TaWN2 in #25, chlorine substitutional on nitrogen (next to 4 Ta and 2 W), 1/16 substitution
functional: PBE
remark: doubtful: it includes the strain energy of another functional's geometry
energy of substitution: 6.01 eV

AlGa3P4 in #215, iron substitutional on aluminum, 1/4 substitution
functional: PBE
remark: doubtful: it includes the strain energy of another functional's geometry
energy of substitution: 2.27 eV

tetragonal lead titanate in #99, indium substitutional on lead, 1/6 substitution
functional: PBEsol
energy of substitution: 1.08 eV

HfTiN in Cmmm, Zr substituting for Hf, 1 in 8
functional: r2SCAN
remark: doubtful: it includes the strain energy of another functional's geometry
energy of substitution: 0.08 eV

Hf5VC2N4 in #8, titanium substitutional on hafnium (site 3 of 5), 1/15 substitution
functional: PET-OMat-S (machine-learned potential)
energy of substitution: 0.23 eV

C15 NbCr2 in #227, titanium substitutional on niobium, 1/8 substitution
functional: PBE
energy of substitution: -0.36 eV

In2Ga2SSe3 in #156, zinc substitutional on gallium (site 2 of 2), 1/8 substitution
functional: LDA
remark: doubtful: it includes the strain energy of another functional's geometry
energy of substitution: 0.56 eV

WMoS3Te in #156, bismuth substitutional on tungsten (next to 3 S and 3 Te), 1/6 substitution
functional: vdW-DF-cx
remark: doubtful: it includes the strain energy of another functional's geometry
energy of substitution: 4.48 eV

ilmenite-type zinc metastannate in #148, gallium substitutional on zinc, 1/8 substitution
functional: PBEsol
energy of substitution: -0.16 eV

In4TeSe2S in P3m1, Sn substituting for In (site 2 of 4), 1 in 16
functional: PET-MAD-S 1.6+D3(BJ) (machine-learned potential)
energy of substitution: 0.97 eV

WSiC2 in #160, gallium substitutional on silicon, 1/7 substitution
functional: LDA
remark: doubtful: it includes the strain energy of another functional's geometry
energy of substitution: 1.13 eV

GaVC2 in #1, tin substitutional on gallium (site 5 of 5), 1/10 substitution
functional: PBEsol
energy of substitution: 0.36 eV

HfTiS2Se2 in #156, phosphorus substitutional on sulfur (next to 3 Hf), 1/8 substitution
functional: PBE
remark: doubtful: it includes the strain energy of another functional's geometry
energy of substitution: 2.29 eV

MgZnSnGeO6 in R3, Cd substituting for Zn, 1 in 4
functional: PET-OMat-S (machine-learned potential)
energy of substitution: 0.81 eV

rutile VO2 in P42/mnm, Cr substituting for V, 1 in 8
functional: LDA
energy of substitution: 1.40 eV

ZrTiP2Cl2, bismuth substitutional on titanium in a sheet, 1/6 substitution
functional: r2SCAN+D3(BJ)
remark: doubtful: it includes the strain energy of another functional's geometry
energy of substitution: 2.97 eV

Cs2AgYCl6 in #139, selenium substitutional on chlorine, 1/18 substitution
functional: PET-OMat-S+D3(BJ) (machine-learned potential)
energy of substitution: 3.12 eV

body-centered cubic niobium, zirconium substitutional, 1/32 substitution
functional: PBE
energy of substitution: 0.32 eV

6R-CaSi2 in R-3m, Sn substituting for Si (site 1 of 2), 1 in 16
functional: r2SCAN+D3(BJ)
remark: doubtful: it includes the strain energy of another functional's geometry
energy of substitution: 0.60 eV

RbAu3Se2 in #164, antimony substitutional on selenium, 1/12 substitution
functional: revPBE+D3(BJ)
remark: doubtful: it includes the strain energy of another functional's geometry
energy of substitution: 1.55 eV

HfZr5N6 in Pmmm, O substituting for N (site 4 of 4), 1 in 12
functional: AM05
remark: doubtful: it includes the strain energy of another functional's geometry
energy of substitution: -1.22 eV

In3GaAs4 in #160, phosphorus substitutional on arsenic (site 4 of 4), 1/16 substitution
functional: PET-MAD-S 1.6 (machine-learned potential)
energy of substitution: -0.05 eV

CdZnS2 in #115, bismuth substitutional on cadmium, 1-in-8 doping, with -1.5% equibiaxial strain parallel to (001)
functional: MACE-MPA-0 (machine-learned potential)
energy of substitution: 1.91 eV

CdZn5S3Te3 in #156, bismuth substitutional on tellurium (next to 1 Cd and 3 Zn), 1/9 substitution
functional: AM05
remark: doubtful: it includes the strain energy of another functional's geometry
energy of substitution: 1.73 eV